DFT results

ordered Cd₀.₇₅Zn₀.₂₅O (C2/m, No. 12)
functional: PBE
average distance from the Zn site to its 2 nearest neighbors: 2.231 Å